DFT results

Zn2SeTe (P3m1), Sb substituting for Te (site 3 of 4), 1 in 12 by SevenNet-0+D3(BJ) (machine-learned potential) → substitution energy 0.9 eV
A15 Cr$_{3}$Ge, Au$_{Cr}$ defect, 1/24 substitution by hybrid DFT (HSE06) → substitution energy 2.0 eV